DFT results

According to RPBE, a 3-atom Bi cluster on bare NiSi(010), in the setting Pnma, whose b is the shortest axis (lowest-energy isomer located, incl. any surface reaction) (remark: the same calculation in r2SCAN+rVV10 missed its lab check; may include a change of the surface itself; it reacts with the surface, and a lower structure may well be missing; the thin slab distorts; the surface is metastable, as it has a lower form) has an energy gain per atom on clustering of isolated adatoms (positive if clustering is favourable) of -0.14 eV and an Eb = (E_slab + n E_atom − E_cluster/slab)/n of 2.81 eV.
According to r2SCAN, Si on Al's site at the inversion domain boundary of the type IDB* on (10-10) in aluminum nitride (AlN) in P63mc (q = +1) has a silicon Bader net charge at the nearest site to the fault plane of 3.15 e, a shortest interatomic distance from Si at the site adjacent to the fault plane (closest site) of 1.768 Å, a silicon Bader net charge away from the fault (bulk-like site) of 3.15 e and a nearest-neighbor distance of Si far from the fault of 1.773 Å.
At the HSE06 level, Ta on Hf's site in 1T-HfS2 in P-3m1 shows a d_min(Ta–S), q = +1 of 2.45 Å, a magnitude of the Ta displacement from its lattice site for defect charge +1 of 0.01 Å, a d_min(Ta–S), q = 0 of 2.46 Å, a magnitude of the Ta displacement from its lattice site for defect charge 0 of 0.00 Å, a d_min(Ta–S), q = -1 of 2.50 Å and a magnitude of the Ta displacement from its lattice site for defect charge -1 of 0.00 Å.
According to HSE06 on r2SCAN geometries, a Ga atom (bonded to 5 O; 3.36 Å from the defect) at an O vacancy holding one H (charge +1; as H on metal; the missing O was bonded to 2 In and 2 Zn; nearest metals Zn at 1.8 Å, Zn at 1.9 Å, In at 2.2 Å, In at 2.6 Å and Ga at 3.4 Å) in amorphous mixed oxide of indium, gallium and zinc in the atomic proportions 2:1:2 (remark: such values missed their lab check; a learned potential made the glass) has a ⁷¹Ga quadrupolar coupling constant C_Q of -13.4 MHz.
According to r2SCAN, Ta at the Σ3 (111)[1-10] symmetric tilt grain boundary in fcc Cu (one solute atom per 0.66 nm²) (remark: only its sign was checked against measurements) has a Rice-Wang ΔW_sep per solute, most favorable free-surface site on either side of the fracture (< 0 embrittling) of -0.02 eV and a ΔW_sep per unit area with the solute on its preferred fracture surface, at the most stable site of 0.00 J/m2.
At the rev-vdW-DF2//r2SCAN+rVV10 level, N2H4 adsorbed on Si(111), with one H on each top Si atom (coverage 0.87 per nm², intact) (remark: not checked against measurements) shows a ΔE_ads (negative means binding) of -0.21 eV.
At the a collision-limit estimate on CCSD(T)//PBE0-D3(BJ) with Lindemann falloff level, the gas-phase reaction MoOBr3 → MoOBr2 + Br (remark: not checked against measurements) shows a log10 of an upper bound on the rate constant in s⁻¹ at 300 °C, in 100 Pa of N2 of -8.6.
At the ωB97X-D3(BJ) level, gaseous WMe⁻ (quintet, anion of: methyltungsten) shows a W–C distance of 2.154 Å.